* NaPF6 (Fm-3m): r²SCANh calculated minimum direct energy gap 9.264 eV